| Crystal | System | Functional | Remark | Result |
|---|---|---|---|---|
| α-quartz SiO2(0001) bearing 9.7 nm⁻² geminal silanols, OH-to-Cl exchanged at 6.3 nm⁻² | one impact of a neutral 25 eV Ar atom, normal impact, aimed 0.1 Å from the top Si atom, perpendicular distances of the path 1.97 Å to Cl 2.7 Å above the top and 1.32 Å to H 1.7 Å above the top, slab temperature 0 K, depth zero at the host's highest atom, positive into the slab, negative above | r2SCAN molecular dynamics | the total energy wasn't well conserved; one trajectory, not a mean | projectile KE after 382.4 fs 0.87 eV |
| fluorinated monoclinic HfO2(-111) with 18.3 F per nm², after 4.6 exchanges per nm² of O for 2 F | one impact of a neutral 50 eV Ar atom, θ = 0°, aim point 0.1 Å from the topmost Hf atom, impact parameters 1.35 Å to F at 1.2 Å above the top and 1.67 Å to F at 1.0 Å above the top, T = 0 K, depth positive below the host's topmost atom and negative above | r2SCAN molecular dynamics | one trajectory, not a mean | projectile KE after 0.8 fs 50.02 eV; projectile KE after 5 fs 49.96 eV; projectile KE after 9.2 fs 49.25 eV; projectile KE after 13.5 fs 45.20 eV; projectile KE after 18.1 fs 32.71 eV; projectile KE after 23.7 fs 1.83 eV |
| clean Si(100)-p(2×2) asymmetric-dimer surface after addition of 10.2 Cl/nm² | one impact of a neutral 15 eV Ar atom, normal incidence, impact parameter 1.55 Å to Cl (0.7 Å below the top) and 1.81 Å to another Cl (1.9 Å below the top), slab at 0 K, depths below the host's highest atom, negative above it | r2SCAN molecular dynamics | the total energy wasn't well conserved; one trajectory, not a mean | projectile KE after 43.7 fs 7.50 eV; projectile KE after 55.7 fs 4.58 eV; projectile KE after 138.7 fs 0.54 eV; projectile KE after 297.7 fs 0.25 eV; projectile KE after 423.7 fs 0.49 eV; projectile KE after 555.7 fs 0.84 eV |
| bare Cu(111) plus 9.1 Cl/nm² | one impact of a neutral 15 eV Ar atom, θ = 0°, aim point 0.1 Å from the topmost Cu atom, impact parameters 1.83 Å to Cl at 1.6 Å above the top and 1.97 Å to Cl at 1.6 Å above the top, T = 0 K, depth positive below the host's topmost atom and negative above | r2SCAN molecular dynamics | one trajectory, not a mean | projectile KE after 1.3 fs 15.02 eV; projectile KE after 8.9 fs 14.87 eV; projectile KE after 16.7 fs 13.87 eV; projectile KE after 25 fs 10.18 eV; projectile KE after 31 fs 6.44 eV; projectile KE after 38.9 fs 2.80 eV |